When the gas-phase dissociation SbCl3(SMe2)⁺ (in loosely held pieces) → SbCl2(SMe2)⁺ + Cl is calculated with ωB97M-V//ωB97X-D3(BJ) (remark: not checked against measurements), the energy of dissociation at 0 K is 1.40 eV. We ran ωB97M-V//ωB97X-D3(BJ) on the gas-phase dissociation HfCl4(NCMe)⁻ (rearranged) → HfCl4⁻ + MeCN (NCMe: acetonitrile) (remark: not checked against measurements; the ion may have a lower form) and found that its energy of dissociation at 0 K is 0.86 eV. We ran ωB97M-V//ωB97X-D3(BJ) on the gas-phase dissociation ZrCl3(dmae)⁻ → ZrCl3⁻ + dmae (dmae: 2-dimethylaminoethoxo) (remark: not checked against measurements; a ground state's spin is unsure) and found that its energy of dissociation at 0 K is 5.07 eV. We ran ωB97M-V//ωB97X-D3(BJ) on the gas-phase dissociation Se(NH2)(OtBu)⁺ → Se(OtBu)⁺ + NH2 (remark: not checked against measurements) and found that its energy of dissociation at 0 K is 2.96 eV. We ran ωB97M-V//ωB97X-D3(BJ) on the gas-phase dissociation ZrCl3(hmds)⁻ → ZrCl3⁻ + hmds (hmds: bis(trimethylsilyl)amido) (remark: not checked against measurements; a ground state's spin is unsure) and found that its energy of dissociation at 0 K is 4.58 eV. We ran ωB97M-V//ωB97X-D3(BJ) on the gas-phase dissociation CrO2Et2⁺ (rearranged) → Cr(O)Et2 + O⁺ (remark: not checked against measurements; unsure, as CCSD(T) disagrees; the double hybrid and the other functionals disagree) and found that its energy of dissociation at 0 K is 11.00 eV. When the gas-phase dissociation Co(EtCp)(OH)⁻ → Co(OH)⁻ + EtCp is calculated with ωB97M-V//ωB97X-D3(BJ) (remark: not checked against measurements), the energy of dissociation at 0 K is 3.29 eV. When the gas-phase dissociation Se(NEt2)(OH)⁻ → Se(NEt2) + OH⁻ is calculated with ωB97M-V//ωB97X-D3(BJ) (remark: not checked against measurements), the energy of dissociation at 0 K is 1.10 eV. When the gas-phase dissociation LaH(OEt)2⁺ (rearranged) → LaH(OEt)⁺ + OEt is calculated with ωB97M-V//ωB97X-D3(BJ) (remark: not checked against measurements; a structure keeps a stray imaginary mode), the energy of dissociation at 0 K is 2.97 eV. We ran ωB97M-V//ωB97X-D3(BJ) on the gas-phase dissociation Ti(SiH3)(NMe2)3⁻ → Ti(SiH3)(NMe2)2 + NMe2⁻ (remark: not checked against measurements) and found that its energy of dissociation at 0 K is 3.94 eV. We ran ωB97M-V//ωB97X-D3(BJ) on the gas-phase dissociation Sc(NH2)(OiPr)2⁺ → Sc(NH2)(OiPr) + OiPr⁺ (rearranged) (remark: not checked against measurements) and found that its energy of dissociation at 0 K is 2.47 eV. When AsH(NiPr₂)⁻ formation by gas-phase elimination of atomic H from AsH₂(NiPr₂)⁻ is calculated with ωB97M-V//ωB97X-D3(BJ) (remark: not checked against measurements; the ion is at best metastable), the energy of dissociation at 0 K is 1.24 eV.